Calculated properties

TiTaW2Co12 in Amm2, neutral Co vacancy (site 2 of 6), 32-atom cell; PBEsol; density of states within about 0.4 eV of the Fermi energy 1.011 states/eV per atom
P2YZr in R-3m, neutral Zr self-interstitial, 28-atom supercell; r2SCAN; density of states within about 0.4 eV of the Fermi energy 0.370 states/eV per atom